According to r²SCAN, the (10-11) surface of V2Pd2C (R-3m) (7.3 Å film) has a surface energy σ of 2.00 J/m2.
According to GGA-PBEsol, the Ti-Mn-Fe-Al compound TiMnFeAl (F-43m, #216) (remark: without LO-TO splitting) has a highest Γ-point phonon frequency of 360 cm^-1.
According to HSE06+D3(BJ), Ca2Al2Se5 (calcium aluminum selenide) (P-3m1, #164) has a calculated largest gap near E_F of 1.729 eV and a calculated HOMO-LUMO gap of 1.729 eV.
At the DFT-LDA level, Al2AsSb(010) surface (Pmc21, #26) (thickness t = 14.4 Å) shows a calculated band gap E_g of 0.67 eV.
At the r²SCAN level, the (0001) surface of CrPt3 (P63/mmc) (11.2 Å film) shows a mean density of states in a window of roughly ±0.2 eV centred on E_F of 1.280 states/eV per atom, a spin polarisation near the Fermi level of 44.52 % and a highest spin moment of any atom of 3.606 μ_B.
According to DFT-LDA, an Ir_Co center in Ti-Co-Pt compound TiCo4Pt (F-43m, #216) (1 out of 16) (remark: doubtful: it includes the strain energy of another functional's geometry) has an energy of substitution of 0.38 eV.
At the HSE level, the Hf-Cr-Rh compound Hf2CrRh (P4/mmm, #123) shows a mean density of states in a window of roughly ±0.2 eV centred on E_F of 0.398 states/eV per atom, a spin polarisation near the Fermi level of -50.19 % and a highest spin moment of any atom of 2.156 μ_B.
According to GGA-PBEsol, a V_Pt^{×} center in Pt2PdF9 (platinum palladium fluoride) (P321, #150) (36-atom host supercell) has an average outward relaxation of the first-neighbor shell around the defect of 0.178 Å and a maximum change in position of a host atom of 0.715 Å.
At the r²SCAN level, a Cl_S center in Cd3STe2 (Imm2, #44) (1 out of 5) shows an energy of substitution of 0.71 eV.
At the r²SCAN level, InAlGaN3 (indium aluminum gallium nitride) (Pmn21, #31) shows an average volume per atom of 12.3 Å^3/atom.
According to rev-vdW-DF2, the (100) surface of LaPtAlSi2 (I4mm) (6.5 Å film) (remark: doubtful: it includes the strain energy of another functional's geometry) has a surface energy σ of 1.23 J/m2.
According to HISS, the (100) surface plane of Ni3Sn2Sb (nickel tin antimonide) (Cmcm, #63) (thickness t = 17.7 Å) has a calculated band gap E_g of 0.00 eV.
At the r²SCAN level, the (11-20) surface plane of Pt-Cu compound Pt3Cu4 (R3m, #160) (thickness t = 4.0 Å) shows a mean density of states in a window of roughly ±0.2 eV centred on E_F of 1.098 states/eV per atom.
According to SCAN, the (10-10) surface plane of Ta-Nb compound Ta2Nb (P-3m1, #164) (thickness t = 16.1 Å) has a surface energy σ of 2.83 J/m2.
According to r²SCAN, the Ta-W-Mo compound TaW5Mo4 (P4/mmm, #123) has a cell parameter a of 3.169 Å, a unit cell dimension c of 15.91 Å, a volumetric mass density of 15.42 g/cm^3, a mean nearest-neighbour distance of 2.739 Å and a smallest interatomic separation of 2.729 Å.
At the r²SCAN level, the (11-20) surface of BaAgSi (P63/mmc) (10.9 Å film) shows a surface energy σ of 0.79 J/m2.